Simulation summary

With HSE06, we obtain for a Si atom (bonded to 3 Si at 2.28 to 2.33 Å; 2.7 Å from the defect's centre; 2.2 Å into the Si from the interface) at C on Si's site with added H (charge -1; 3.8 Å into the Si from the interface) in a stack of SiO2 on Si(001) (remark: one small model of the interface) an IAO partial charge on Si in the ground state of -0.41 e.

Calculations on a Si atom (bonded to 1 O at 1.62 Å and 3 N at 1.72 to 1.79 Å; bonded to the added O; 3.1 Å into the amorphous Si3N4 from the interface) at interstitial O (charge 0; 2.4 Å into the amorphous Si3N4 from the interface) in a stack of Si3N4 capped with SiO2 with HSE06 (remark: one small model of the interface; atoms move off their sites) yield an IAO partial charge on Si in the ground state of 1.59 e.

Calculations on a Si atom (bonded to 1 P at 2.29 Å and 3 Si at 2.32 to 2.34 Å; bonded to the added P; 2.3 Å into the Si from the interface) at a Si dangling bond (backed by three Si, a model of the Pb1 centre) with P in place of the Si (charge 0; 0.9 Å into the Si from the interface) in a stack of Si4O5N2-on-silicon system with (001) substrate orientation with HSE06 (remark: one small model of the interface) yield an IAO partial charge on Si in the ground state of 0.02 e.

Calculations on a Si atom (bonded to 1 N at 1.77 Å and 3 Si at 2.36 to 2.56 Å; 2.6 Å from the defect's centre; 1.4 Å into the Si from the interface) at a Si vacancy (charge 0; 3.8 Å into the Si from the interface) in a stack of Si3N4 on Si(001) with HSE06 (remark: one small model of the interface; atoms move off their sites) yield an IAO partial charge on Si in the ground state of 0.34 e.

Calculations on a Si atom (bonded to 1 H at 1.67 Å, 3 Si at 2.34 Å and 1 Ge at 2.59 Å; bonded to the added H; 7.8 Å into the Si0.75Ge0.25 from the other interface) at interstitial H (charge -1; 7.7 Å into the Si0.75Ge0.25 from the interface) in a stack of coherently strained Si on Si0.75Ge0.25(001) with HSE06 (remark: one small model of the interface) yield an IAO partial charge on Si in the ground state of 0.09 e.

With HSE06, we obtain for a Si atom (bonded to 3 O at 1.62 to 1.65 Å and 1 Si at 2.56 Å; 1.3 Å from the defect's centre; 1.7 Å into the amorphous SiO2 from the interface) at an O vacancy (charge 0; 2.2 Å into the amorphous SiO2 from the interface) in a stack of SiO2 on Si0.75Ge0.25(001) strained to Si (remark: one small model of the interface; the alloy is an ordered stand-in) an IAO partial charge on Si in the ground state of 1.39 e.

With HSE06, we obtain for a Si atom (bonded to 3 Si at 2.33 to 2.41 Å; 0.0 Å from the defect's centre; 0.7 Å into the Si from the interface) at a Si dangling bond (backed by three Si) (charge 0; spin moment 1 μB; 0.7 Å into the Si from the interface) in a stack of HfO2-on-silicon system with (001) substrate orientation (remark: one small model of the interface) an IAO partial charge on Si in the ground state of -0.13 e.

Calculations on a Si atom (bonded to 1 H at 1.48 Å, 2 O at 1.62 to 1.63 Å and 1 Si at 2.38 Å; bonded to the added H; 0.2 Å into the amorphous SiO2 from the Si/SiO2 interface at the channel's upper face) at interstitial H (charge 0; spin moment 1 μB; 1.3 Å into the amorphous SiO2 from the Si/SiO2 interface at the channel's upper face) in a stack of ZrO2/SiO2/(001) Si heterostructure with HSE06 (remark: one small model of the interface) yield an IAO partial charge on Si in the ground state of 1.14 e.